Calculated properties

We ran DFT-PBEsol on the band of the rock of CH3 bonded to N (the 2nd highest in wavenumber of 3 such; 2 modes per cell) at the reacting site before the step N-Hf(NH2)(NMe2)2* + NH3 → N-Hf(NH2)2(NMe2)* + HNMe2 (earlier: Hf(NMe2)4 binds at N-H and loses NMe2 as HNMe2, then NH3 replaces the grafted group's NMe2 with NH2, releasing HNMe2) on β-phase Si3N4 (0001) surface with areal densities of 6.0 NH2/nm² and 6.0 NH/nm² (1.5 nm² cell) (remark: not checked against measurements) and found that its infrared intensity (per cell, field normal to the surface) is 3.1 km/mol.